Calculated properties

Pb2ZrTiO6 (lead zirconium titanium oxide) [R3m], potassium dopant on a zirconium site / DD-RSH-CAM (remark: this charge state isn't settled) / nearest-neighbour K–O distance, charge state +1: 2.39 Å / Δr(K) from the lattice site, q = +1: 0.61 Å / nearest-neighbour K–O distance, charge state 0: 2.44 Å / Δr(K) from the lattice site, q = 0: 0.84 Å / nearest-neighbour K–O distance, charge state -1: 2.47 Å / Δr(K) from the lattice site, q = -1: 0.85 Å
HfZrO4 (hafnium zirconium oxide) [P-1], potassium interstitial, alloy with an ordered atomic arrangement / HSE (remark: this charge state isn't settled) / nearest-neighbour K–O distance, charge state -1: 2.26 Å / nearest-neighbour K–O distance, charge state -2: 2.27 Å
zircon-type HfSiO4, potassium dopant on a hafnium site / r²SCAN / nearest-neighbour K–O distance, charge state +1: 2.25 Å / Δr(K) from the lattice site, q = +1: 0.16 Å / nearest-neighbour K–O distance, charge state -2: 2.31 Å / Δr(K) from the lattice site, q = -2: 0.02 Å / nearest-neighbour K–O distance, charge state -3: 2.32 Å / Δr(K) from the lattice site, q = -3: 0.01 Å